Computed values

LiYMo6S8 in P-1
functional: r2SCAN+rVV10
modulus of rigidity: 53 GPa
E: 134 GPa

ZrTiGe in P4/nmm, spin-unpolarized
functional: r²SCAN
modulus of rigidity: 71.3 GPa
E: 182 GPa